optB88-vdW//r²SCAN+rVV10 predicts that the reaction LaCp3 → La(C5H5)2* + C5H5* (LaCp3 = tris(cyclopentadienyl)lanthanum) at a full inhibitor layer of aniline (bound by aniline → C6H6N* + ½ H2; 4.5 per nm²) on clean (100) surface of TiN (in-plane cell area 1.78 nm²) (remark: not checked against measurements; a surface atom is drawn up, over an unknown barrier; from a constrained structure, not a true saddle; its electronic state is in doubt) has an activation barrier (from the adsorbed state) of 7.97 eV.